Crystal	Case	Theory	Remark	Thermochemical threshold energy at 0 K [eV]
gas-phase dissociative ionization e⁻ + SnF4(NMe3) → SnF3(NMe3) + F⁺ + 2 e⁻	-	ωB97M-V//ωB97X-D3(BJ)	not checked against measurements	22.22
Cl⁻ formation from gaseous MgCl(NCO) by electron-induced ion-pair dissociation, leaving Mg(NCO)⁺	-	r2SCAN-D4//ωB97X-D3(BJ)	not checked against measurements	8.96
reaction CF2CFCF2(g) + e⁻ → CF2CFCF⁺(g) + F(g) + 2e⁻	parent molecule: pentafluoroallyl radical	PBE0-D3(BJ)//ωB97X-D3(BJ)	not checked against measurements	13.35
gas-phase dissociative electron attachment e⁻ + pyrrolidine → C4H8N⁻ (SMILES [CH]1CCCN1) + H	-	B2GP-PLYP-D3(BJ)//ωB97X-D3(BJ)	not checked against measurements	4.13